Computed values

compound	case	functional	remark	co-adsorption energy of both molecules before reaction (negative if bound) [eV]	reaction energy (from the separated reactants to the separated products) [eV]	reaction energy (from the separated reactants to the separated products, at the best site found) [eV]	reaction energy (from the separated reactants to the adsorbed products, before desorption) [eV]
α-cristobalite SiO2(101) surface with 4.9 NH2 groups per nm²	etch step (*O)3Si(NH2) + HF(g) + H2O(g) → (*O)2SiF(NH2) + *OH + H2O(g) (HF breaking the Si-O back bond, with H2O as the proton's relay), 1.63 nm² supercell	RPBE//r2SCAN+rVV10	not checked against measurements; the surface is metastable, as it has a lower form	-0.73	1.10	-0.13	0.83